DFT results

Within r²SCAN+rVV10, pentakis(dimethylamido)tantalum adsorbed on a full inhibitor layer of acetylacetone (enol) (bound by Hacac → C5H7O2* + ½ H2; 2.5 per nm²), less one molecule per cell, on bare (0001) face of ruthenium (slab cell with a surface area of 1.57 nm²) is found to have a closest H···Ru contact, H of the molecule to Ru of the surface of 2.90 angstrom, a z(Ta, precursor) − z(top heavy atom, undisturbed layer) of 3.0 angstrom and a net Bader charge on the adsorbed molecule of 0.01 e.